Simulation summary

GGA-PBEsol predicts that copper indium tin oxide (CuInSn₂O₆) (R3) has a shear modulus (Hill average) of 50.96 GPa, a Young's modulus (Hill average) of 135.3 GPa, an elastic constant C11 of 265.9 GPa, an elastic constant C12 of 136.1 GPa, an elastic constant C13 of 82.05 GPa and an elastic constant C33 of 138.4 GPa.